We ran HSE06 on r2SCAN+rVV10 geometries on a slab model of the orthorhombic Pca21 Hf0.5Zr0.5O2 (011) surface (free-standing, 8 cation layers) (polar c axis, alternating Hf and Zr planes, under -1.5% biaxial strain, clean surfaces) (remark: not checked against measurements; it may have no barrier to the lower form; only metastable) and found that its E_vac(P+ face) − E_vac(P− face) is -2.18 eV.

We ran LDA on r2SCAN+rVV10 geometries on a freestanding (0001)-oriented film of wurtzite ZnO (P63mc, 6 cation layers thick) (OH⁻/H⁺ adsorbed on the positive/negative polar surface, 4 of each per 2×2 supercell of area 36 Å²) (remark: not checked against measurements; unsure, as the film's gap is nearly or fully closed in r2SCAN+rVV10; without spin, though a triplet is lower in r2SCAN+rVV10; some molecules are loosely bound and turn easily; sensitive to the arrangement of H) and found that its E_vac(P+ face) − E_vac(P− face) is -0.18 eV.

We ran LDA on r2SCAN+rVV10 geometries on a slab model of the orthorhombic Pca21 HfO2 (111) surface (free-standing, 5 cation layers) (polar axis along c, 3 HCl adsorbed on each surface per 45 Å² cell) (remark: not checked against measurements; sensitive to the arrangement of H) and found that its E_vac(P+ face) − E_vac(P− face) is -2.07 eV.

When a free-standing (011) film of 8 cation layers cut from polar orthorhombic (Pca21) ZrO2 (polar axis c, with 3 × (O added as a peroxide) on each face per 38 Å² cell) is calculated with LDA on r2SCAN+rVV10 geometries (remark: not checked against measurements), the E_vac(P+ face) − E_vac(P− face) is -0.96 eV.